Computed values

Compound; Symmetry; expt.; Functional; Result
CoCsO2; Cmce, No. 64; -; DFT-r2SCAN; computed electronic band gap 0.41 eV
Bi2IInSe4; C2/m, No. 12; -; r2SCAN+rVV10; "G 18 GPa; Young modulus 46 GPa"
bixbyite indium oxide; -; bulk modulus = 192.7 GPa (cubic bixbyite, single crystal); DFT-r2SCAN; bulk elastic modulus 169 GPa
AlGeTe3; P-31m, No. 162; -; r2SCAN+rVV10; bulk elastic modulus 29 GPa